When magnesium monoxide is calculated with HSE06, the energy of formation is -2.80 eV/atom. When it is measured, the formation enthalpy is -601.7 kJ/mol (NaCl type, 298 K).
When Rh4YGe6 [I-42m] is calculated with LDA, the density is 8.40 g/cm³, the energy above competing phases is 30 meV/atom and the states at Fermi level is 0.35 per eV per atom.
When Al3Ni2La [Cmcm] is calculated with r²SCAN, the density is 5.54 g/cm³, the energy above competing phases is -22 meV/atom, the cohesive energy is 4.66 eV/atom and the states at Fermi level is 0.42 per eV per atom.
When an interstitial Ni atom in Ga8CuSc2 [P4/mmm] is calculated with r²SCAN, the binding energy of one added Ni atom is 0.77 eV, the volume that one added Ni atom takes up is 7.3 Å³ and the change of the cell's net moment with one Ni atom added is 0.00 μB.
When an interstitial O atom in Ti8C3N2 [C2/m] is calculated with r²SCAN, the binding energy of one added O atom is 5.82 eV, the volume that one added O atom takes up is -1.7 Å³ and the change of the cell's net moment with one O atom added is 0.00 μB.
We ran r²SCAN on InSc16Ge15O56 [R-3m] and found that its volume is 10.2 Å³/atom.
We ran HSEsol on ordered MgSn0.875Ge0.125As2 [I-4] and found that its calculated band gap is 1.29 eV.
We ran r²SCAN+rVV10 on CaC2-type barium dioxide and found that its net moment is 0.00 μB/atom.